Simulation summary

Crystal & Space group & Theory & Result \\
\hline
Cs$_4$TeCl$_2$ & #123 & DFT-HSE06 & calculated min. direct gap 2.65 eV \\
Tl$_2$Mn$_3$Cl$_8$ & #166 & r2SCAN+U+rVV10 & calculated min. direct gap 3.90 eV \\
Na$_2$ZrI$_6$ & #227 & DFT-PBE & calculated min. direct gap 2.10 eV \\
Li$_2$Fe$_3$SbO$_8$ & #8 & DFT-HSE06 & calculated min. direct gap 3.04 eV; crystallographic density D$_x$ 4.81 g cm⁻³; E$_{hull}$ (compound itself excluded from the hull) 73 meV per atom \\
Tl2HgF6 & R-3m & DFT-HSE06 & calculated min. direct gap 2.22 eV \\
Lu$_4$BiO$_4$Br & #65 & DFT-HSE06 & calculated min. direct gap 1.81 eV \\
Fe$_5$O$_8$ & #12 & r2SCAN+U & calculated min. direct gap 0.47 eV \\
Rb2GaAlH4 & Pmma & DFT-HSE06 & calculated min. direct gap 1.41 eV \\
CsAuSe & #63 & DFT-HSE06 & calculated min. direct gap 2.78 eV; crystallographic density D$_x$ 5.89 g cm⁻³; E$_{hull}$ (compound itself excluded from the hull) -21 meV per atom \\
cubic sodium wolframate & - & r2SCANh & calculated min. direct gap 6.67 eV; bandgap calculated with spin–orbit coupling (SOC) 6.65 eV; crystallographic density D$_x$ 5.23 g cm⁻³; E$_{hull}$ (compound itself excluded from the hull) -78 meV per atom \\
RbBeP & #12 & DFT-HSE06 & calculated min. direct gap 2.81 eV \\
strontium thioindate & #66 & DFT-PBE & calculated min. direct gap 2.19 eV \\